DFT results

[rev-vdW-DF2] reaction TiF4* + Si* → TiF3* + SiF* on Si-terminated C49-TiSi2(021) (axes a < c < b) (remark: this method missed its lab check; DFT didn't follow the whole path): activation energy relative to the separately adsorbed reactants = 0.27 eV
[rev-vdW-DF2] CH₃CHC(a) → CH₂CHC(a) + H(a) on the Ir(111) facet (remark: not checked against measurements): energy of reaction with all species adsorbed separately = 0.05 eV